According to r²SCAN, monoclinic Li4Al3Ti3Nb5O25 (space group Cm, monoclinic) has an ε_inf of 4.63, a lowest optical phonon frequency of -132 cm-1, a highest zone-centre vibrational frequency including the LO shift of 1020 cm-1, a largest principal refractive index of 2.17 and a largest principal Born effective charge of Nb of 10.93 e.
At the r²SCANh level, K2CdTiSe4 (space group I-42m) shows an ε_inf of 5.08, a lowest zone-centre optical mode frequency of 66 cm-1 and a highest zone-centre vibrational frequency including the LO shift of 350 cm-1.
According to r²SCAN, tetragonal Na9Sr(CN2)5(N3) (space group P4/mmm, tetragonal) has an ε_inf of 2.80, a lowest optical phonon frequency of -112 cm-1 and a highest zone-centre vibrational frequency including the LO shift of 2179 cm-1.
At the HSE06, on the structure from r²SCAN+U level, Na6Cu3Ti2GeO12 (space group P-1) shows an ε_inf of 3.75.
According to r²SCANh, tetragonal Cs2LuGaO4 (space group I-4, tetragonal) has an ε_inf of 3.10, a lowest zone-centre optical mode frequency of 48 cm-1 and a highest zone-centre vibrational frequency including the LO shift of 787 cm-1.
According to PBE0, cubic Er2W3O12 (space group Ia-3d, cubic) has an ε_inf of 2.68, a lowest zone-centre optical mode frequency of 22 cm-1 and a highest zone-centre vibrational frequency including the LO shift of 1023 cm-1.
At the HSE06, on the structure from r²SCAN+U level, monoclinic CaVO3 (space group P2_1/c, monoclinic) shows an ε_inf of 6.01.
According to r²SCAN, tetragonal GeWO5 (space group I-4, tetragonal) has an ε_inf of 4.82, a lowest zone-centre optical mode frequency of -39 cm-1, a highest zone-centre vibrational frequency including the LO shift of 1060 cm-1, a largest principal Born effective charge of W of 12.01 e and a largest principal refractive index of 2.20.
According to HSE06, on the structure from r²SCAN+U, tetragonal Sr2TiVO6 (space group I4/mmm, tetragonal) has an ε_inf of 5.37.
At the r²SCANh level, monoclinic Mg2Ti3O8 (space group C2/m, monoclinic) shows an ε_inf of 4.30, a lowest zone-centre optical mode frequency of 95 cm-1 and a highest zone-centre vibrational frequency including the LO shift of 794 cm-1.
At the HSEsol level, MgAl4Te7 (space group P1) shows an ε_inf of 7.16, a lowest zone-centre optical mode frequency of 48 cm-1 and a highest zone-centre vibrational frequency including the LO shift of 376 cm-1.
At the r²SCANh level, orthorhombic magnesium sesquicarbide (Mg2C3) (space group Pnnm, orthorhombic) shows an ε_inf of 5.00, a lowest zone-centre optical mode frequency of 111 cm-1 and a highest zone-centre vibrational frequency including the LO shift of 1876 cm-1.
At the r²SCAN level, hexagonal calcium metaborate (CaB2O4) (space group P6/mcc, hexagonal) shows an ε_inf of 1.65, a lowest zone-centre optical mode frequency of -56 cm-1 and a highest zone-centre vibrational frequency including the LO shift of 1523 cm-1.
At the HSE06, on the structure from r²SCAN+U level, Gd2CuTiO6 (space group Pmc21) shows an ε_inf of 4.19.
According to HSE06, on the structure from r²SCAN+U, monoclinic chromium niobate (CrNbO4) (space group C2/m, monoclinic) has an ε_inf of 4.53.
When Dy2O3 (Ia-3) is measured, the electronic permittivity is 3.42 (optical region, evaporated thin film). According to r²SCAN, A-type dysprosium oxide has an ε_inf of 4.17, a lowest zone-centre optical mode frequency of 107 cm-1 and a highest zone-centre vibrational frequency including the LO shift of 631 cm-1.
At the HSE level, o-zirconium(IV) nitride shows an ε_inf of 8.68, a lowest zone-centre optical mode frequency of 63 cm-1 and a highest zone-centre vibrational frequency including the LO shift of 796 cm-1.
According to r²SCAN, triclinic V7SbO20 (space group P1, triclinic) has an ε_inf of 7.16.
According to HSE, hexagonal AgCuPa2N4 (space group P-6m2, hexagonal) has an ε_inf of 7.25, a lowest zone-centre optical mode frequency of 26 cm-1 and a highest zone-centre vibrational frequency including the LO shift of 719 cm-1.
At the HSEsol level, cubic In4SnS4 (space group Pa-3, cubic) shows an ε_inf of 7.24, a lowest zone-centre optical mode frequency of 40 cm-1 and a highest zone-centre vibrational frequency including the LO shift of 334 cm-1.
According to r²SCANh, LaNb7O19 (space group P321) has an ε_inf of 5.41, a lowest zone-centre optical mode frequency of 45 cm-1 and a highest zone-centre vibrational frequency including the LO shift of 1000 cm-1.
At the r²SCAN level, triclinic SmAc3Be4O10 (space group P1, triclinic) shows an ε_inf of 4.03, a lowest zone-centre optical mode frequency of 65 cm-1, a highest zone-centre vibrational frequency including the LO shift of 911 cm-1 and an average frequency of the IR-active modes of 118 cm-1.
At the r²SCAN level, Sr4Be2GeSi3O14 (space group Cm) shows an ε_inf of 2.87, a lowest zone-centre optical mode frequency of 73 cm-1 and a highest zone-centre vibrational frequency including the LO shift of 1066 cm-1.
At the r²SCANh level, monoclinic Tl2Pb2ZrO5 (space group C2/m, monoclinic) shows an ε_inf of 6.75, a lowest zone-centre optical mode frequency of -85 cm-1 and a highest zone-centre vibrational frequency including the LO shift of 606 cm-1.